| Formula | System | Method | Remark | Result |
|---|---|---|---|---|
| gaseous Zn(OtBu) | name: (tert-butoxo)zinc | G0W0@ωB97X-D3(BJ)//ωB97X-D3(BJ) | not checked against measurements | IE of occupied level 13, numbered from the top with degenerate levels merged 15.3 eV; IE of occupied level 14, numbered from the top with degenerate levels merged 17.0 eV; IE of occupied level 15, numbered from the top with degenerate levels merged 17.2 eV; IE of occupied level 16, numbered from the top with degenerate levels merged 18.3 eV; IE of occupied level 17, numbered from the top with degenerate levels merged 22.3 eV; IE of occupied level 18, numbered from the top with degenerate levels merged 24.4 eV |
| gaseous Cu(O2CH) | name: (formato)copper | G0W0@ωB97X-D3(BJ)//ωB97X-D3(BJ) | not checked against measurements | IE of occupied level 13, numbered from the top with degenerate levels merged 32.7 eV |
| gaseous SiI(OMe)2 | name: iododimethoxosilicon | G0W0@ωB97X-D3(BJ)//ωB97X-D3(BJ) | not checked against measurements | IE of occupied level 13, numbered from the top with degenerate levels merged 16.1 eV; IE of occupied level 14, numbered from the top with degenerate levels merged 16.1 eV; IE of occupied level 15, numbered from the top with degenerate levels merged 16.8 eV; IE of occupied level 16, numbered from the top with degenerate levels merged 18.0 eV; IE of occupied level 17, numbered from the top with degenerate levels merged 21.1 eV; IE of occupied level 18, numbered from the top with degenerate levels merged 21.4 eV |
| gaseous IrI | name: iridium monoiodide | G0W0@ωB97X-D3(BJ)//ωB97X-D3(BJ) | not checked against measurements | IE of occupied level 13, numbered from the top with degenerate levels merged 11.7 eV; IE of occupied level 14, numbered from the top with degenerate levels merged 12.0 eV; IE of occupied level 15, numbered from the top with degenerate levels merged 20.8 eV |
| gaseous La(OEt)3 | name: triethoxolanthanum | G0W0@ωB97X-D3(BJ)//ωB97X-D3(BJ) | not checked against measurements | IE of occupied level 13, numbered from the top with degenerate levels merged 25.2 eV; IE of occupied level 14, numbered from the top with degenerate levels merged 29.4 eV |
| gaseous SiMe2(NMe2) | name: (dimethylamido)dimethylsilicon | G0W0@ωB97X-D3(BJ)//ωB97X-D3(BJ) | not checked against measurements | IE of occupied level 13, numbered from the top with degenerate levels merged 16.8 eV; IE of occupied level 14, numbered from the top with degenerate levels merged 20.5 eV; IE of occupied level 15, numbered from the top with degenerate levels merged 22.0 eV; IE of occupied level 16, numbered from the top with degenerate levels merged 22.6 eV; IE of occupied level 17, numbered from the top with degenerate levels merged 23.0 eV; IE of occupied level 18, numbered from the top with degenerate levels merged 27.7 eV |
| gaseous tBu-amd | name: the neutral radical of the N,N'-di-tert-butylacetamidinato ligand | G0W0@ωB97X-D3(BJ)//ωB97X-D3(BJ) | not checked against measurements | IE of occupied level 13, numbered from the top with degenerate levels merged 13.8 eV; IE of occupied level 14, numbered from the top with degenerate levels merged 14.1 eV; IE of occupied level 15, numbered from the top with degenerate levels merged 14.2 eV; IE of occupied level 16, numbered from the top with degenerate levels merged 14.6 eV; IE of occupied level 17, numbered from the top with degenerate levels merged 14.9 eV; IE of occupied level 18, numbered from the top with degenerate levels merged 15.3 eV |
| gaseous EtPO3H2 | name: ethylphosphonic acid | G0W0@ωB97X-D3(BJ)//ωB97X-D3(BJ) | - | IE of occupied level 13, numbered from the top with degenerate levels merged 18.7 eV |
| gaseous NbF5(CO) | name: carbonylpentafluoroniobium | G0W0@ωB97X-D3(BJ)//ωB97X-D3(BJ) | not checked against measurements | IE of occupied level 13, numbered from the top with degenerate levels merged 37.3 eV |
| gaseous SiH2(NEt2) | name: (diethylamido)dihydridosilicon | G0W0@ωB97X-D3(BJ)//ωB97X-D3(BJ) | not checked against measurements | IE of occupied level 13, numbered from the top with degenerate levels merged 14.7 eV; IE of occupied level 14, numbered from the top with degenerate levels merged 15.8 eV; IE of occupied level 15, numbered from the top with degenerate levels merged 16.3 eV; IE of occupied level 16, numbered from the top with degenerate levels merged 17.7 eV; IE of occupied level 17, numbered from the top with degenerate levels merged 19.4 eV; IE of occupied level 18, numbered from the top with degenerate levels merged 21.2 eV |
| gaseous TiCl(NMe2)2 | name: chlorobis(dimethylamido)titanium | G0W0@ωB97X-D3(BJ)//ωB97X-D3(BJ) | not checked against measurements | IE of occupied level 13, numbered from the top with degenerate levels merged 15.6 eV; IE of occupied level 14, numbered from the top with degenerate levels merged 16.2 eV; IE of occupied level 15, numbered from the top with degenerate levels merged 20.1 eV; IE of occupied level 16, numbered from the top with degenerate levels merged 23.0 eV; IE of occupied level 17, numbered from the top with degenerate levels merged 23.4 eV; IE of occupied level 18, numbered from the top with degenerate levels merged 27.3 eV |
| gaseous PCl2(NHtBu) | name: (tert-butylamino)dichlorophosphine | G0W0@ωB97X-D3(BJ)//ωB97X-D3(BJ) | - | IE of occupied level 13, numbered from the top with degenerate levels merged 15.2 eV; IE of occupied level 14, numbered from the top with degenerate levels merged 16.0 eV; IE of occupied level 15, numbered from the top with degenerate levels merged 16.8 eV; IE of occupied level 16, numbered from the top with degenerate levels merged 18.8 eV; IE of occupied level 17, numbered from the top with degenerate levels merged 19.9 eV |
| gaseous ZrF2Cl | name: chlorodifluorozirconium | G0W0@ωB97X-D3(BJ)//ωB97X-D3(BJ) | not checked against measurements | IE of occupied level 13, numbered from the top with degenerate levels merged 40.0 eV |
| gaseous CoCl2(OH2) | name: aquadichlorocobalt | G0W0@ωB97X-D3(BJ)//ωB97X-D3(BJ) | not checked against measurements | IE of occupied level 13, numbered from the top with degenerate levels merged 14.8 eV; IE of occupied level 14, numbered from the top with degenerate levels merged 14.8 eV; IE of occupied level 15, numbered from the top with degenerate levels merged 15.1 eV; IE of occupied level 16, numbered from the top with degenerate levels merged 15.2 eV; IE of occupied level 17, numbered from the top with degenerate levels merged 17.5 eV; IE of occupied level 18, numbered from the top with degenerate levels merged 17.9 eV |
| gaseous Ta(NtBu)Br3 | name: tribromo(tert-butylimido)tantalum | G0W0@ωB97X-D3(BJ)//ωB97X-D3(BJ) | not checked against measurements | IE of occupied level 13, numbered from the top with degenerate levels merged 18.1 eV; IE of occupied level 14, numbered from the top with degenerate levels merged 22.6 eV; IE of occupied level 15, numbered from the top with degenerate levels merged 23.2 eV; IE of occupied level 16, numbered from the top with degenerate levels merged 23.7 eV; IE of occupied level 17, numbered from the top with degenerate levels merged 27.0 eV |
| gaseous SiF3(NEt2) | name: (diethylamino)trifluorosilane | G0W0@ωB97X-D3(BJ)//ωB97X-D3(BJ) | - | IE of occupied level 13, numbered from the top with degenerate levels merged 16.5 eV; IE of occupied level 14, numbered from the top with degenerate levels merged 16.8 eV; IE of occupied level 15, numbered from the top with degenerate levels merged 17.8 eV; IE of occupied level 16, numbered from the top with degenerate levels merged 18.0 eV; IE of occupied level 17, numbered from the top with degenerate levels merged 19.4 eV |